Computed values

a shorted capacitor of polar (Pca21) Hf0.5Zr0.5O2 (001) between RhAl(110) electrodes, 8 cation planes thick, ordered alloy, CsCl-type RhAl strained to fit the film, abrupt single-domain model, polarization counted from cubic fluorite, polarized from bottom to top, with one O moved from the film's outermost layer into the electrode at the bottom interface, one per 79 Å², neutral cell | RPBE on r²SCAN+rVV10 geometries (remark: not checked against measurements; an electrode reconstructed; an unfinished lab check has two electrodes in the wrong order) | net energy of relocating that O atom into the electrode 1.59 eV